DFT results

K$_2$VO(P$_2$O$_7$) [P4bm, #100] by r²SCAN+U -> bulk modulus 56 GPa
BaRhIn$_3$Sn [Pmma, #51] by r2SCAN -> stiffness matrix element C$_{44}$ 35.1 GPa, stiffness matrix element C$_{55}$ 14.4 GPa, stiffness matrix element C$_{66}$ 35.8 GPa